First-principles data

[PET-OMAD-S (machine-learned potential)] monoclinic Sn3Zn3Te5Se in Cm (remark: doubtful: it includes the strain energy of another functional's geometry): formation enthalpy = -0.24 eV/atom
[r2SCAN+SOC] TaRh2 in Cmmm: formation enthalpy = -0.64 eV/atom
[PBEsol] orthorhombic Mo4Al3Pt in Cmm2: formation enthalpy = -0.22 eV/atom
[PBEsol] tetragonal Ca2SiTe4 in I-42m: formation enthalpy = -0.73 eV/atom
[SevenNet-l3i5 (machine-learned potential)] LaYSn2 in Amm2: formation enthalpy = -0.78 eV/atom
[MS2] CaMg2NSb in P4/mmm: formation enthalpy = -0.80 eV/atom
[LAK] tetragonal CsTaN2 in I-42d: formation enthalpy = -1.22 eV/atom
[LDA] Ag2CuAsTe4 in I-4 (remark: doubtful: it includes the strain energy of another functional's geometry): formation enthalpy = 0.07 eV/atom
[PBEsol] orthorhombic CdZn3SeTe3 in Pmm2: formation enthalpy = -0.44 eV/atom
[rev-vdW-DF2] rhombohedral YHBrI in R3m: formation enthalpy = -1.62 eV/atom
[r2SCAN] rhombohedral Ca2Rh3Li in R-3m: formation enthalpy = -0.37 eV/atom
[r2SCAN] tetragonal YAgO in P4/nmm: formation enthalpy = -2.20 eV/atom
[HSE06] cubic Au3Ge in Pm-3m (remark: doubtful: it includes the strain energy of another functional's geometry): formation enthalpy = 0.14 eV/atom
[LDA] In2BiSb3Te2 in P1 (remark: doubtful: it includes the strain energy of another functional's geometry): formation enthalpy = -0.11 eV/atom
[r2SCAN] orthorhombic Cu2SiO3 in Imm2: formation enthalpy = -1.47 eV/atom
[HSE06] tetragonal TiRu4 in I4/m (remark: doubtful: it includes the strain energy of another functional's geometry): formation enthalpy = -0.14 eV/atom